| Formula | Space group | System | Method | Mean density of states in a window of roughly ±0.2 eV centred on EF [states/eV per atom] | Energy difference ΔE with respect to the unstrained lattice [meV/atom] | Average in-plane normal stress (+ tensile, − compressive) [GPa] |
|---|---|---|---|---|---|---|
| Mg2YSi2 | P4/mmm | -0.8% equibiaxial strain in (001) | hybrid DFT (HSE06) | 0.258 | 1.547 | -1.486 |